Within r2SCAN, the (11-20) surface of MgZnGa [P-6m2] (10.8 Å film) is found to have an E_vac − EF of 4.30 eV.
Within r2SCAN, a (11-20)-oriented BaCaS2 surface [P63/mmc, No. 194] (8.3 Å thin film) is found to have a calculated smallest direct gap of 2.746 eV.
a (110)-oriented Rb2CuCl2Br2 surface [Cmce, No. 64] (9.8 Å thin film) was studied in HSE06, where its E_vac − E_VBM equals 6.71 eV.
The neutral H interstitial (H_i) in Co7P4 [P-6m2, No. 187] (33 atoms/cell) was studied in optPBE-vdW, where its DOS within ~0.4 eV of EF equals 1.047 states/eV per atom, its net spin magnetic moment per cell equals 0.044 μB and its largest local magnetic moment (spin contribution) equals 0.047 μB.
Within r2SCAN, Cr substituting for Mo in Nb2MoSi2 [P4/mbm] (1 in 6) (remark: doubtful) is found to have a net spin magnetic moment per cell of 2.244 μB.
A neutral Sb-on-In antisite (site 7 of 8) in In4P2AsSb [Pm] (32-atom cell) was studied in r2SCAN (remark: doubtful), where its net spin magnetic moment per cell equals 0.111 μB and its largest local magnetic moment (spin contribution) equals 0.021 μB.
Within r2SCAN, a substitutional Ni impurity at the Ir site (NiIr) in YIrAl4Si2 [P4/mmm, No. 123] (1-in-4 replacement) is found to have a ΔE_sub of 1.40 eV.
The (001) surface of SrCa2Te3 [Immm] (13.6 Å film) was studied in r2SCAN+D3(BJ), where its EA equals 2.93 eV.
Within PBEsol, Sc2TlInSe4 [P2/m, No. 10] is found to have a cell volume per atom of 24.6 Å³ per atom.
a (10-10)-oriented Y3RuGa3Ge2 surface [P-62m, No. 189] (17.9 Å thin film) was studied in MS-PBEl, where its E_vac − EF equals 2.97 eV.
Within MACE-MPA-0 (machine-learned potential), Mg8Au3Sn2 [Cmmm, No. 65] is found to have a GH of 20.64 GPa, a modulus of elasticity (Hill average) of 53.93 GPa, a ν_VRH of 0.306, a speed of sound (longitudinal, polycrystalline) of 3.607 km/s, a shear sound speed (polycrystalline) of 1.905 km/s and a ΘD (elastic) of 223.1 K.
W substituting for Ti in LaTiAlGe2 [I-4m2] (1 in 5) was studied in PBEsol, where its DOS within ~0.4 eV of EF equals 0.740 states/eV per atom.
Within PBEsol, MoMnIr2 [P4/mmm, No. 123] is found to have a DOS within ~0.4 eV of EF of 0.680 states/eV per atom, a spin polarisation near the Fermi level of -11.20 % and a largest local magnetic moment (spin contribution) of 1.770 μB.
Within HSE12, a (100)-oriented Pb4SnSe5 surface [C2/m, No. 12] (12.4 Å thin film) is found to have an EA of 3.56 eV.
Within HSE06, a (11-20)-oriented SrZn2F6 surface [P-31m, No. 162] (10.6 Å thin film) is found to have an EA of 2.72 eV.
Within PET-MAD-S 1.6+D3(BJ) (machine-learned potential), Fr2NaAgS2 [C2/m] is found to have an enthalpy of mixing ΔH_mix from the Cmcm end members FrAgS and FrNaS of -6.405 meV per atom.
Within r2SCAN+SOC, a (100)-oriented Hf3NbCN2 surface [I4mm, No. 107] (4.5 Å thin film) is found to have a calculated band gap of 0.00 eV.
Within PBEsol, InGa2P2Sb [Cm, No. 8] is found to have an enthalpy of mixing ΔH_mix from the Cm end members Ga3P2Sb and In3P2Sb of 15.35 meV per atom.
In4GaTe4Se [Imm2] was studied in r2SCAN+SOC, where its DOS within ~0.4 eV of EF equals 0.414 states/eV per atom.
a (010)-oriented TaRu6Ga5 surface [Cmmm, No. 65] (19.2 Å thin film) was studied in r2SCAN, where its average nearest-neighbor distance equals 2.589 Å, its vertical distance between the film's topmost and bottommost nuclei equals 17.14 Å and its smallest interatomic separation equals 2.559 Å.
a (11-20)-oriented Sc4InC2S surface [P-6m2, No. 187] (6.7 Å thin film) was studied in PET-OMat-S (machine-learned potential), where its surface energy equals 1.31 J/m2.
Within PBEsol, a (10-10)-oriented Zr3RuRh2 surface [P-3m1, No. 164] (11.9 Å thin film) is found to have a surface energy of 1.94 J/m2.
SrCa4Mg [P4/mmm, No. 123] was studied in r2SCAN, where its cell volume per atom equals 41.4 Å³ per atom.
A neutral Sb antisite on the In site (SbIn) (site 3 of 5) in In5P2Sb3 [Cm, No. 8] (40-atom host supercell, chemical potentials taken from the elemental phases) was studied in mBEEF (remark: doubtful: it includes the strain energy of another functional's geometry), where its formation enthalpy equals 1.60 eV.
A neutral Ta monovacancy (VTa) in ZrTa2Ir9 [P4/mmm, No. 123] (24-atom host supercell, chemical potentials taken from the elemental phases) was studied in r2SCAN+SOC, where its formation enthalpy equals 5.67 eV.
Within HSE06, CdIn2S2Se2 [C2, No. 5] is found to have a calculated largest Eg near the Fermi energy of 2.144 eV and a calculated HOMO-LUMO gap of 2.144 eV. As measured, CdIn2S2Se2 (phase not stated) has a band gap of 1.95 eV (298 K).
Within r2SCAN, MnAgZn [P4/nmm, No. 129] is found to have a DOS within ~0.4 eV of EF of 0.572 states/eV per atom.
Ir substituting for Zn in wurtzite-stannite Cu2ZnGeS4 [Pmn21] (1 in 4) was studied in r2SCAN, where its net spin magnetic moment per cell equals 1 μB and its largest local magnetic moment (spin contribution) equals 0.459 μB.
Within r2SCAN, a (100)-oriented CaZn2Al2 surface [I4/mmm, No. 139] (4.1 Å thin film) is found to have an average nearest-neighbor distance of 2.598 Å, a vertical distance between the film's topmost and bottommost nuclei of 2.242 Å and a smallest interatomic separation of 2.437 Å.
Within r2SCAN+D4, a neutral Ba monovacancy (VBa) (8-fold site) in Ba4Mg5La [P4/mmm, No. 123] (40 atoms/cell) is found to have a DOS within ~0.4 eV of EF of 0.995 states/eV per atom.
Within PBEsol, a (11-20)-oriented Sr2CN2F2 surface [P-3m1, No. 164] (6.0 Å thin film) is found to have an E_vac − E_VBM of 3.87 eV.
Within HSE06, Pt5Cu [C2/m, No. 12] is found to have a calculated band gap of 0.00 eV.